Crystal	System	Functional	Remark	E$_⊥$ in the film (normal to the film plane, negative if opposing P) [MV/cm]
a shorted capacitor of polar (Pca21) Hf0.5Zr0.5O2 (001) between Ti-ended TiN(111) electrodes	8 cation planes thick, ordered alloy, rock-salt TiN strained to fit the film, abrupt single-domain model, polarization counted from cubic fluorite, with 1/2 O added for each outermost cation at its top interface, polarized toward the top interface	PBEsol on r2SCAN+rVV10 geometries	not checked against measurements	-2.0